Simulation summary

At the r2SCAN level, sigma-5 (310)[001] symmetric tilt grain boundary in fcc Cu with F impurity (replacing Cu at the most compressed boundary site, coverage of one solute atom per 0.81 nm²) (remark: this method missed its lab check) shows a segregation energy from a substitutional site in bulk Cu (negative if bound) of -0.66 eV. According to harmonic transition-state theory on RPBE//rev-vdW-DF2, splitting of chemisorbed Ru(CH2CHCHCH2) into a ruthenium adatom and adsorbed CH2CHCHCH2 on Ru(10-11) has a log10 of the forward rate constant in s⁻¹ (200 °C) of 7.7, a log10 of the forward rate constant in s⁻¹ (300 °C) of 8.6, a log10 of the forward rate constant in s⁻¹ (400 °C) of 9.1 and a log10 of the backward rate constant in s⁻¹ (300 °C, per site at unit coverages) of 9.1. At the harmonic transition-state theory on optB88-vdW//rev-vdW-DF2 level, the reaction Al(C2H5)2* + RuF5* → Al(C2H5)2F* + RuF4* on Al-terminated RuAl(100) (remark: the same calculation in rev-vdW-DF2 missed its lab check on barriers) shows a log10 of the backward rate constant in s⁻¹ (300 °C, per site at unit coverages) of -11.7. According to B3LYP-D4/C-PCM, the first transition state in the aqueous cleavage of the Si-H bond of Si(GeH3)2(OH)-H (a cluster model of SiGe) by OH⁻ (3 further explicit waters, etchant at 1 mol/L, associative path; at this point: Si-O forms and 2 H transfers) has a Si-H distance (bond to the leaving group) of 1.513 Å, a magnitude of the imaginary frequency of 128 cm-1, a Si-O distance (forming bond) of 2.428 Å and an angle between the forming bond and the bond to the leaving group of 177 degrees. At the ωB97M-V/SMD//B3LYP-D4 level, the aqueous oxidation of the Ge-Si bond of GeF3-SiH3 (a cluster model of SiGe) by H2O2 (3 further explicit waters, etchant at 1 mol/L, an alternative to the lowest path found, multistep oxidation) (remark: this method missed its lab check; rough, as a constrained structure stands in for a saddle; ωB97M-V's barriers for Ge and SiGe are far above those from measured etch rates) shows a Gibbs energy barrier at 25 °C (largest rise from the reactants or any minimum reached first) of 80.8 kJ/mol. At the HSE06 level, the Cr_Al defect in α-Al2O3 (total magnetic moment 2 μB for q = +1 and 3 μB for q = 0) shows a mass-weighted displacement ΔQ between the charge states (+1/0) of 0.94 amu^½ Å and a largest displacement of an atom between the charge states (+1/0) of 0.09 Å. At the r2SCAN with semicore states level, an O atom (bonded to 3 In and 1 Zn at 1.95 to 2.26 Å) in amorphous In-Ga-Zn oxide (In:Ga:Zn = 3:1:2) (defect-free, quenched sample 2) (remark: such values missed their lab check; a learned potential made the glass) shows a quadrupole coupling C_Q of ¹⁷O of 2.72 MHz. At the rev-vdW-DF2 on r2SCAN+rVV10 geometries level, the reaction Si-O + HF → Si-F + H-O of one molecule with one Si-O bond in a-SiO2 (normal density, bond-switching model) (for the bond with the lowest-energy transition state found) (remark: barely checked against measurements; the glass is a bond-switching model; probably about 0.2 eV too low, to judge by coupled cluster on molecules; the attacked bond doesn't fully break) shows an activation barrier (from the molecule's lowest state beside the bond) of 0.57 eV. At the HSE06-D3//r2SCAN+rVV10 level, HCl on Cl-terminated Si0.5Ge0.5(100)-(2×1), with one Cl per dimer atom (not dissociated, surface concentration 0.82E14 cm-2) (remark: not checked against measurements; one random arrangement of the alloy) shows an adsorption energy (negative if bound) of -0.17 eV. According to PBEsol, Ruddlesden-Popper Sr3Ti2O7 in which La occupies 1 of the Sr sites and Sc occupies 1 of the Ti sites in each 2-formula-unit cell (lowest arrangement found, stress-free, space group P1, the ideal Ruddlesden-Popper cell's axes a ≤ b, single domain at 0 K and fixed strain) (remark: the same calculation in r2SCAN+rVV10 missed its lab check; the cell is polar, so this may be a frozen ferroelectric's response) has a permittivity between fields of ±1 MV/cm (along a) of 82.6, a polarization induced by 1 MV/cm (along a, in the stiffer sense) of 6.42 μC/cm², an energy density stored at 1 MV/cm (along a, in the stiffer sense) of 2.88 J/cm³, a polarization induced by 1 MV/cm (along a, in the softer sense) of 8.03 μC/cm² and an energy density stored at 1 MV/cm (along a, in the softer sense) of 3.72 J/cm³. At the r2SCAN+rVV10 level, Mn_3 on clean Ge(100)-p(2×2) with buckled dimers (putative global minimum, including any reaction with the surface) (remark: this method missed its lab check; an atom lies within the surface; may include a change of the surface itself; it reacts with the surface, and a lower structure may well be missing) shows a binding energy per atom against isolated adatoms (positive if bound) of 0.20 eV. According to r2SCAN, an O atom (bonded to 1 In, 1 Ga and 1 Zn at 1.82 to 2.12 Å) in amorphous In-Ga-Zn-O (In:Ga:Zn = 5:1:6) (pristine, quenched model 4) (remark: such values missed their lab check; a learned potential made the glass) has a quadrupole coupling C_Q of ¹⁷O of 4.89 MHz and a field-gradient asymmetry η of 0.23. At the ωB97M-V//ωB97X-D3(BJ) level, the gas-phase dissociation W(iPr)Cl5⁺ (rearranged) → WCl5 + iPr⁺ (remark: not checked against measurements) shows a dissociation energy at 0 K of 0.98 eV. According to B2GP-PLYP-D3(BJ)//ωB97X-D3(BJ), the gas-phase dissociative electron attachment e⁻ + Te(tBu)F → TeF + tBu⁻ (remark: not checked against measurements) has a thermochemical threshold energy at 0 K of 2.26 eV. According to HSE06, Lu2Ni3Si5 (No. 72) (after r2SCAN structural relaxation, unit cell with c < a < b) has a mean Fermi velocity of 6.68 ×10⁵ m/s. According to HSE06, the As_Ga defect in wurtzite GaN (each chemical potential set to the energy per atom of the pure element) (remark: not checked against measurements) has a formation energy with Fermi level in mid gap of 2.25 eV, a most stable charge with Fermi level in mid gap of 2 e and a formation energy with Fermi level at valence band top (charge +2) of -0.96 eV.